Computed values

HSE06 on r2SCAN geometries predicts that an O atom (of a hydroxyl; neighbours Ga at 1.96 Å (which has 5 O), Ga at 1.98 Å (3 O), In at 2.42 Å (5 O); H at 1.019 Å; 1.02 Å from the defect) at interstitial H (charge -1; as a hydroxyl; nearest metals Ga at 2.3 Å, In at 2.5 Å, Ga at 2.5 Å, In at 2.6 Å and In at 2.9 Å) in amorphous In-Ga-Zn oxide (In:Ga:Zn = 3:2:1) (remark: such values missed their lab check; a learned potential made the glass; metals trap two of the electrons, and in HSE06 such forms are almost never as stable as charge +1; includes a lasting rearrangement of the glass) has a quadrupole coupling C_Q of ¹⁷O of -3.30 MHz and a field-gradient asymmetry η of 0.70.
r2SCAN meta-GGA gives an O atom (bonded to 1 In and 2 Ga; 3.04 Å from the defect) at an O vacancy holding one H (charge +1; as H on metal; the missing O was bonded to 2 In and 1 Ga; nearest metals Ga at 2.0 Å, In at 2.1 Å, In at 2.2 Å, In at 3.4 Å and In at 3.6 Å) in In-Ga-O in the amorphous phase (In:Ga at. ratio 2:1) (remark: such values missed their lab check; a learned potential made the glass; includes a lasting rearrangement of the glass) a quadrupole coupling C_Q of ¹⁷O of 6.11 MHz and a field-gradient asymmetry η of 0.54.
LAK on r2SCAN geometries predicts that an O atom (bonded to 2 In and 1 Zn; 1.67 Å from the defect) at interstitial H (charge -1; as a hydroxyl; nearest metals Zn at 2.5 Å, Zn at 2.6 Å, In at 2.7 Å, In at 2.8 Å and In at 2.9 Å) in In-Zn-O in the amorphous phase (In:Zn at. ratio 2:1) (remark: such values missed their lab check; a learned potential made the glass; metals trap two of the electrons, and in HSE06 such forms are almost never as stable as charge +1; includes a lasting rearrangement of the glass) has a quadrupole coupling C_Q of ¹⁷O of 3.78 MHz.
HSE06 on r2SCAN geometries predicts that an O atom (bonded to 4 In; 3.31 Å from the defect) at interstitial H (charge -1; as H on metal; nearest metals Zn at 1.8 Å, In at 2.0 Å, In at 3.3 Å, In at 3.3 Å and In at 3.4 Å) in In-Zn-O in the amorphous phase (In:Zn at. ratio 5:1) (remark: such values missed their lab check; a learned potential made the glass; usually not the lowest form at this charge) has a quadrupole coupling C_Q of ¹⁷O of -2.10 MHz.
r2SCAN meta-GGA predicts that an O atom (bonded to 1 In and 2 Ga at 1.87 to 2.02 Å) in In-Ga-Zn oxide (amorphous, 1:4:1 metal atomic ratio) (melt-quench model no. 6, without defects) (remark: such values missed their lab check; a learned potential made the glass) has a quadrupole coupling C_Q of ¹⁷O of 6.26 MHz and a field-gradient asymmetry η of 0.47.
r2SCAN meta-GGA gives an O atom (bonded to 2 Ga and 1 Zn at 1.86 to 1.93 Å) in amorphous InGaZnO4 (cooled at 3 K/ps) (defect-free, quenched sample 6) (remark: such values missed their lab check; a learned potential made the glass) a quadrupole coupling C_Q of ¹⁷O of 5.22 MHz and a field-gradient asymmetry η of 0.15.
r2SCAN meta-GGA predicts that an O atom (bonded to 4 In; 3.73 Å from the defect) at an O vacancy (charge +2; the missing O was bonded to 2 In and 2 Zn; nearest metals Zn at 2.1 Å, In at 2.3 Å, Zn at 2.5 Å, In at 3.0 Å and In at 3.6 Å) in In-Zn-O in the amorphous phase (In:Zn at. ratio 1:1) (remark: such values missed their lab check; a learned potential made the glass; includes a lasting rearrangement of the glass) has a quadrupole coupling C_Q of ¹⁷O of -2.54 MHz and a field-gradient asymmetry η of 0.83.
r2SCAN meta-GGA predicts that an O atom (bonded to 2 In and 2 Zn; 2.81 Å from the defect) at interstitial H (charge +1; as a hydroxyl; nearest metals Zn at 2.4 Å, Zn at 2.5 Å, Zn at 2.5 Å, In at 2.6 Å and In at 3.0 Å) in amorphous In-Ga-Zn oxide (In:Ga:Zn = 2:1:2) (remark: such values missed their lab check; a learned potential made the glass; includes a lasting rearrangement of the glass) has a quadrupole coupling C_Q of ¹⁷O of 2.86 MHz and a field-gradient asymmetry η of 0.69.
LAK on r2SCAN geometries gives an O atom (bonded to 3 Ga; 2.79 Å from the defect) at an O vacancy holding one H (charge +1; as H on metal; the missing O was bonded to 3 Ga; nearest metals Ga at 1.7 Å, Ga at 1.9 Å, Ga at 2.3 Å, Ga at 3.0 Å and Ga at 3.7 Å) in a-Ga₂O₃ (remark: such values missed their lab check; a learned potential made the glass) a quadrupole coupling C_Q of ¹⁷O of 4.52 MHz.
HSE06 on r2SCAN geometries gives an O atom (bonded to 1 In and 2 Zn at 1.86 to 2.04 Å) in In-Ga-Zn oxide (amorphous, 2:1:3 metal atomic ratio) (melt-quench model no. 3, without defects) (remark: such values missed their lab check; a learned potential made the glass) a quadrupole coupling C_Q of ¹⁷O of 4.79 MHz.
r2SCAN meta-GGA predicts that an O atom (bonded to 3 Ga; 2.92 Å from the defect) at an O vacancy holding one H (charge +1; as H on metal; the missing O was bonded to 1 In and 2 Ga; nearest metals Ga at 1.6 Å, In at 2.3 Å, Ga at 2.7 Å, Ga at 2.9 Å and Ga at 3.2 Å) in In-Ga-O in the amorphous phase (In:Ga at. ratio 1:5) (remark: such values missed their lab check; a learned potential made the glass; includes a lasting rearrangement of the glass) has a quadrupole coupling C_Q of ¹⁷O of 5.44 MHz and a field-gradient asymmetry η of 0.07.
LAK on r2SCAN geometries gives an O atom (bonded to 1 Ga and 2 Zn; 3.43 Å from the defect) at interstitial H (charge +1; as a hydroxyl; nearest metals Zn at 2.4 Å, Zn at 2.5 Å, Ga at 2.6 Å, Zn at 2.7 Å and Ga at 3.4 Å) in Ga-Zn-O in the amorphous phase (Ga:Zn at. ratio 1:2) (remark: such values missed their lab check; a learned potential made the glass; includes a lasting rearrangement of the glass) a quadrupole coupling C_Q of ¹⁷O of 5.09 MHz.